Task: estimate the r2SCAN result for an O atom (neighbours Ga at 1.90 Å (which has 4 O), Ga at 1.91 Å (4 O), Zn at 2.06 Å (4 O); 2.42 Å from the defect) at interstitial H (charge 0; as H on metal; nearest metals Zn at 1.6 Å, In at 2.0 Å, Zn at 2.5 Å, Zn at 2.7 Å and Ga at 3.0 Å) in amorphous InGaZnO4 (remark: a learned potential made the glass; the structure isn't a minimum in HSE06; this form is never the stable one in HSE06).
Answer: s-orbital spin population in the atom's PAW sphere 0.004 electrons and p spin population ρ_p inside the atom's PAW sphere 0.110 electrons